[harmonic transition-state theory on rev-vdW-DF2] dissociation of adsorbed cyclo[CCHCHCHCH] into cyclo[CCCHCHCH]* and H* on Mo(110) (remark: this method missed its lab check on barriers): log10(k_f/s⁻¹) at 200 °C = 8.4, log10(k_f/s⁻¹) at 300 °C = 9.3, log10(k_f/s⁻¹) at 400 °C = 9.9, log10 k_b (s⁻¹ per site, unit coverages) at 300 °C = 3.8
[harmonic transition-state theory on RPBE//rev-vdW-DF2] the reaction CHCHCHCCHCH* → CHCHCHC* + C2H2* on Ru(10-11): log10(k_f/s⁻¹) at 200 °C = 5.5, log10(k_f/s⁻¹) at 300 °C = 6.8, log10(k_f/s⁻¹) at 400 °C = 7.8, log10 k_b (s⁻¹ per site, unit coverages) at 300 °C = 0.0